Calculated properties

Rh (elemental rhodium) [Fm-3m, cubic], [111] tensile test at a constant confining pressure of 8 GPa, other stresses relaxed, stress and strain measured from the hydrostatically compressed state
functional: r²SCAN
remark: run without spin, though a magnetic state lies lower at the highest stress; past the first instability in r2SCAN
strain enthalpy at 25% tensile strain: 696.9 meV/atom
strain enthalpy at 27.5% tensile strain: 786.0 meV/atom